DFT results

Calculations on LaYP<sub>2</sub> [R-3m, rhombohedral] with rSCAN yield a density of states within about 0.4 eV of the Fermi level of 0.092 states/eV per atom.
With GAM, we obtain for phosphorus replacing sulfur (P<sub>S</sub>) in a sheet of niobium(IV) sulfide (NbS<sub>2</sub>) (on 1 of 24 sublattice sites) (remark: doubtful: it includes the strain energy of another functional's geometry) a substitution energy of 0.37 eV.